Simulation summary

Calculations on a surface O atom (bonded to H and Si, and to Hf of the adsorbate; donating an H bond to O; 0.1 Å below the adsorbate-free surface's top heavy atom) beside the adsorbed product of the step O-H* + HfI4 → O-HfI3* + HI on α-cristobalite SiO2(101) with 4.9 single silanols per nm² (coverage 0.61 per nm²) with r2SCAN ΔSCF on r2SCAN+rVV10 geometries (remark: its lab check passed, but had no case like this; the product may have lower forms) yield a core-level O 1s binding energy (from the vacuum level of the adsorbate-free surface, calibrated to one measured line) of 539.15 eV, a core-level O 1s binding-energy shift (relative to the substrate's own line) of 1.18 eV, an initial-state part of the O 1s shift (relative to the substrate's own line) of 1.28 eV and a final-state (screening) part of the O 1s shift (relative to the substrate's own line) of -0.10 eV.